Simulation summary

Q: What does HSE06 (relaxed in HSE06) give for the V_O+H complex in a-GaSnO with Ga:Sn = 1:1 (per-site values, averaged) (remark: a learned potential made the glass; not checked against measurements; the RPA puts such levels lower in energy; some of its traps are shallow in r2SCAN, and may ionise in a larger cell; at some sites another trap is over 1 eV lower)?
A: The (+/-) transition level below the conduction band is -0.47 eV and the (+1/-1) charge transition level below the conduction band minimum, after any downhill hop in each charge state is -0.66 eV.

Q: What does optB88-vdW on rev-vdW-DF2 geometries give for an ordered monolayer of the sulfonic acid C4H10O3S (R-SO3H → RSO3* + ½ H2, R = butyl) on (110) face of bare tantalum (2-molecule cell, 5.21 molecules/nm²) (remark: not checked against measurements; noisy by about 0.05 eV)?
A: The work function Φ of the uncoated substrate is 4.99 eV.

Task: estimate the harmonic transition-state theory on r²SCAN+rVV10//rev-vdW-DF2 result for CHCHCCHCH* + O* → CHCHCCHC* + OH* on Rh(100) (remark: the same calculation in rev-vdW-DF2 missed its lab check on barriers).
Answer: log₁₀(k1/s⁻¹), forward step, per site with θ = 1 for each adsorbed reactant, T = 200 °C 4.6, log₁₀(k1/s⁻¹), forward step, per site with θ = 1 for each adsorbed reactant, T = 300 °C 6.0, log₁₀(k1/s⁻¹), forward step, per site with θ = 1 for each adsorbed reactant, T = 400 °C 6.9 and log10 of the backward rate constant in site⁻¹ s⁻¹ at 300 °C and unit coverages 8.8

Task: estimate the rev-vdW-DF2//r²SCAN+rVV10 result for the reaction O-H* + LaCp3 → O-La(C5H5)2* + CpH (first ligand exchange) on (0001) surface of α-Al₂O₃, hydroxylated with 15.3 bridging OH per nm² (periodic cell with a 1.37 nm² cross section) (remark: r2SCAN+rVV10 missed its lab check on barriers).
Answer: activation energy Ea measured from the adsorbed state 1.33 eV, TS energy relative to isolated reactants 0.04 eV, Ea,rev (from adsorbed products) 1.02 eV and maximum rise in energy from any state to a later one on the full reaction and desorption profile 1.33 eV